compound, space group, theory, result
TlNpSe₂F, P2₁/m, r2SCAN+rVV10, formation energy -1.8 eV per atom
Cu₅SiSb, P4/mmm, DFT (r2SCAN), wavelength (dip in reflectance) 640 nm; reflectance (dip in reflectance) 33 %
NiPd(BO3)2, R-3, hybrid DFT (HSE06), calculated least direct gap 3.17 eV
Rb₂SnSbH, P2₁/m, hybrid DFT (HSE06), calculated band gap 0.9 eV
Ti8Al4CN3, P-3m1, DFT (r2SCAN), nearest neighbours (Ti–N) 2.08 Å; nearest neighbours (Ti–C) 2.09 Å; nearest neighbours (Ti–Al) 2.82 Å
ScPd₆Tl, P4/mmm, DFT (r2SCAN), unscreened plasma energy of free electrons 3.90 eV; least unscreened plasma energy over polarisations 3.84 eV; plasmonic quality −ε1/ε2 at 633 nm 0.04; sunlight absorbed by an opaque piece 41 %; daylight through a 10 nm film 18 %; width of hyperbolic range 0.00 eV
MgZr₅Rh₆, Immm, DFT (r2SCAN), "electrons per atom (filled shells, Zr 4d) 2.9; band centre from the Fermi level (filled shells, Zr 4d) -3.14 eV; electrons per atom (filled shells, Rh 4d) 8.4; band centre from the Fermi level (filled shells, Rh 4d) -3.18 eV"
Fe₁₄AlSi, P4/mmm, DFT (r2SCAN), states at the Fermi level per eV per atom of its element (Fe 3d) 0.49; states at the Fermi level per eV per atom of its element (Al 3p) 0.22; states at the Fermi level per eV per atom of its element (Si 3p) 0.24
La₂Rh₃Cu₇, P2/m, DFT (r2SCAN), permittivity at 633 nm (ε1) -6.6; permittivity at 633 nm (ε2) 25
CeAmZr2O7, Imma, r2SCAN+U, hole mass (along b) 9.8 m_e; hole mass (along a) 36 m_e
TlGd₂CuS₄, Cmcm, DFT (r2SCAN), mean Bader basin volume (Tl) 28.8 Å³; mean Bader basin volume (Gd) 16.7 Å³; mean Bader basin volume (Cu) 13.3 Å³; mean Bader basin volume (S) 28.2 Å³
Ce₂Br₅F₂, Cmmm, r2SCAN+U, resistivity times mean free path along worst axis 774 ×10⁻¹⁶ Ω m²; spin polarisation of current 47 %
Ti₄CO, I4₁md, DFT (r2SCAN), elastic constant (C11) 382 GPa; elastic constant (C12) 99.1 GPa; elastic constant (C13) 98.8 GPa; elastic constant (C33) 404 GPa; elastic constant (C44) 137 GPa; elastic constant (C66) 38.8 GPa
Ba₃As₂P, P6̄2m, r2SCAN+rVV10, volume 35 Å³ per atom
NaU₂O₂Br₆, Immm, r2SCAN+rVV10, electron density of states mass 12 m_e; effective density of conduction states at 300 K 1.1e+21 per cm³; distance to the next conduction band of its spin 0.52 eV; hole density of states mass 16 m_e; effective density of valence states at 300 K 1.7e+21 per cm³; distance to the next valence band of its spin 0.53 eV
C₂₃H₁₅NO, P1̄, r2SCAN+rVV10, formation energy 0.0 eV per atom